Computed values

NbB2 (space group P6/mmm, No. 191), vacancy-assisted Co migration, on the Nb sublattice, in a pair with one Nb vacancy by r²SCAN (remark: not checked against measurements; the ideal crystal is unstable in this method; an upper bound; a lower path may be missing; activation energies built on it missed their lab check) => Em in the (001) plane 4.76 eV, upper limit on the migration energy for diffusion in all three dimensions 6.72 eV, peak energy of the highest impurity–vacancy exchange step, measured from the most strongly bound impurity–vacancy pair 0.97 eV
gas-phase reaction Zr(OEt)4 → ZrH(OEt)3 + MeCHO by PBE0-D3(BJ) (remark: not checked against measurements) => ΔH_298K for the reaction 233.2 kJ mol⁻¹, ΔS of reaction at T = 298 K and p = 1 bar 185 J/(mol K)
Cl_O in amorphous In-Ga-Zn-O (In:Ga:Zn = 2:1:2) by HSE06 (relaxed in HSE06) (remark: a learned potential made the glass; not checked against measurements) => intersite standard deviation of the energy change on filling the oxygen vacancy (per ½Cl2 consumed, vacant site charge 0, filled site charge +1, εF at the CBM) 0.36 eV
SiH4 on 1 ML H-capped 4H-SiC(0001) (one H atop each top Si), molecular adsorption, coverage 1.02 nm⁻² by CCSD(T)-corrected RPA+rSE//r2SCAN+rVV10 (remark: not checked against measurements) => adsorption energy (negative if bound) -0.12 eV